With PET-MAD-S 1.6 (machine-learned potential), we obtain for ordered Sn₀.₅Si₀.₁₂₅Ge₀.₃₇₅ (space group Cm) a formation energy of 0.06 eV per atom.
Calculations on Ag₂InBSe₄ (space group I4̄) with r2SCAN-L (remark: doubtful: it includes the strain energy of another functional's geometry) yield a formation energy of -0.29 eV per atom.